First-principles data

RuSi (Pnma) | r2SCAN | mean E_vac for a set of vacancies 2.53 eV
Ta8SbSe (Pmma) | r2SCAN | density 13.89 g/cm³ | cohesion energy 7.07 eV per atom | total DOS at the Fermi energy 0.681 per eV per atom
PbPd6Li (P63/mmc) | r2SCAN | density 11.21 g/cm³ | energy above the lowest-energy combination of other phases 58 meV/atom | cohesion energy 3.87 eV per atom | total DOS at the Fermi energy 0.87 per eV per atom
AlZnCuPt4Li (P4/mmm) | PBEsol | shear modulus 70 GPa | elastic modulus 186 GPa